Computed values

Formula	Space group	Functional	N(E_F) with SOC [per eV per atom]	Cohesive energy including spin-orbit coupling [eV/atom]
tetragonal Ti₅NbIr₂	P4̄m2, tetragonal	r²SCAN	0.91	5.91